| Compound | Space group | System | Theory | Remark | Result |
|---|---|---|---|---|---|
| AsP5 | Cm | Ge_P center, site 2a: 0.04 0 0.49 | r2SCAN+rVV10 with HSE06 band edges | - | transition level above valence band (0/-1) 0.05 eV; transition level below conduction band (0/-1) 0.72 eV |
| sulvanite-type copper vanadium selenide | - | terbium on the copper site | r2SCAN with HSE06 band edges | 4f levels left out | transition level above valence band (+2/+1) 0.38 eV; transition level below conduction band (+2/+1) 1.35 eV; transition level above valence band (+1/0) 0.89 eV; transition level below conduction band (+1/0) 0.84 eV; transition level above valence band (0/-1) 1.40 eV; transition level below conduction band (0/-1) 0.33 eV |
| Cd2B2O5 | P-1 | N_O center, site multiplicity 2, Wyckoff letter i, coordinates 0.48, 0.15, 0.7 | hybrid DFT (HSE06) | - | transition level above valence band (+1/0) 0.07 eV; transition level below conduction band (+1/0) 4.29 eV; transition level above valence band (0/-1) 2.26 eV; transition level below conduction band (0/-1) 2.10 eV |
| CuZn2AlSe4 | I-42m | Cu vacancy | hybrid DFT (HSE06) | - | transition level above valence band (0/-1) 0.11 eV; transition level below conduction band (0/-1) 2.13 eV |
| ordered Mg0.4Cd0.6Te0.2S0.8 | I-4m2 | In_Cd center, Wyckoff 4e, x = 0, y = 0, z = 0.19 | hybrid DFT (HSE06) | further charges may be stable | transition level above valence band (+1/0) 1.73 eV; transition level below conduction band (+1/0) 0.04 eV |
| hexagonal GaN | - | (F_i + B_Ga) complex | DFT (r2SCAN) | B_Ga–F_i can rearrange into a lower defect | transition level above valence band (0/-1) 1.33 eV |
| Sn(IO3)4 | P-1 | Ga_Sn center | r2SCAN+rVV10 with HSE06 band edges | - | transition level above valence band (0/-1) 0.79 eV; transition level below conduction band (0/-1) 3.42 eV |
| aragonite-type SrCO3 | - | Na_Sr center | r2SCAN with HSE06 band edges | further charges may be stable | transition level above valence band (0/-1) 1.67 eV; transition level below conduction band (0/-1) 4.77 eV |
| CsRb2CdH5 | I4/mcm | Cd vacancy | r2SCAN with HSE06 band edges | - | transition level above valence band (+2/0) 1.61 eV; transition level below conduction band (+2/0) 2.18 eV; transition level above valence band (0/-2) 2.96 eV; transition level below conduction band (0/-2) 0.82 eV |
| CaCu2S2 | P-3m1 | Co on Cu's site | DD-RSH-CAM | - | transition level above valence band (+1/0) 1.95 eV; transition level below conduction band (+1/0) 1.00 eV |
| TiGe2O6 | C2/c | Al_Ti center | DD-RSH-CAM | - | transition level above valence band (+1/0) 2.17 eV; transition level below conduction band (+1/0) 4.97 eV; transition level above valence band (0/-1) 2.74 eV; transition level below conduction band (0/-1) 4.40 eV |
| Mg2SiSe4 | Pnma | Si_Se center, crystallographic site 8d, x/a = 0.17, y/b = 0.52, z/c = 0.25 | DD-RSH-CAM | further charges may be stable | transition level above valence band (0/-1) 2.39 eV; transition level below conduction band (0/-1) 1.18 eV; transition level above valence band (-1/-2) 2.91 eV; transition level below conduction band (-1/-2) 0.65 eV |
| m-HfO2 | - | (Y_Hf + Al_Hf) complex | PBE0 | the host may rearrange around Al_Hf–Y_Hf(0) | transition level above valence band (0/-2) 1.85 eV |
| rutile SnO2 | - | Zn_Sn center | hybrid DFT (HSE06) | - | transition level above valence band (-1/-2) 1.12 eV; transition level below conduction band (-1/-2) 1.72 eV |
| tetragonal Mg2TiO4 | - | Li_Mg center, Wyckoff site 4c, atomic coordinates 0.25, 0.25, 0.38 | DD-RSH-CAM | further charges may be stable | transition level above valence band (+1/-1) 2.10 eV; transition level below conduction band (+1/-1) 5.01 eV |
| InGa3O6 | Cm | F on O's site, site 2a at 0.99 0 0.68 | r2SCAN with HSE06 band edges | The perfect crystal gains by a distortion that a defect or a carrier set off in another calculation, so it is probably unstable at 0 K, and these numbers are for the undistorted form | transition level above valence band (+1/0) 3.33 eV; transition level below conduction band (+1/0) 0.02 eV |
| SbO(AsO4) | P2_12_12_1 | Sb_As center | r2SCAN with HSE06 band edges | - | transition level above valence band (+1/0) 1.02 eV; transition level below conduction band (+1/0) 2.95 eV |
| silver cadmium indium sulfide (AgCd2InS4) | I-42m | Y_Cd center | DD-RSH-CAM | - | transition level above valence band (+1/0) 2.27 eV; transition level below conduction band (+1/0) 0.03 eV |
| Sr-Sn compound Sr2Sn | Pnma | vanadium atom occupying a Sr lattice site, Wyckoff site 4c, atomic coordinates 0.15, 0.25, 0.57 | r2SCAN with HSE06 band edges | - | transition level above valence band (+1/0) 0.09 eV; transition level below conduction band (+1/0) 0.50 eV; transition level above valence band (0/-1) 0.58 eV; transition level below conduction band (0/-1) 0.02 eV |
| α-Mg2C3 | - | N_C center, Wyckoff position 4g (0.21, 0.88, 0) | DD-RSH-CAM | further charges may be stable | transition level above valence band (+1/-1) 2.42 eV; transition level below conduction band (+1/-1) 0.55 eV |
| CdZnSe2 | I-42d | Ni on Zn's site | hybrid DFT (HSE06) | - | transition level above valence band (0/-1) 1.87 eV; transition level below conduction band (0/-1) 0.03 eV |
| ordered Hf0.5Zr0.5O2 | Pc | O_i center, chemically ordered alloy | DFT (r2SCAN) | - | transition level above valence band (0/-2) 1.47 eV |
| ScIn(BO3)2 | R-3 | Mg on In's site | r2SCAN with HSE06 band edges | further charges may be stable | transition level above valence band (0/-1) 1.19 eV; transition level below conduction band (0/-1) 4.78 eV |
| ordered Cd0.2Zn0.8Se0.8S0.2 | Imm2 | H_i center | hybrid DFT (HSE06) | - | transition level above valence band (+1/-1) 1.88 eV; transition level below conduction band (+1/-1) 0.42 eV |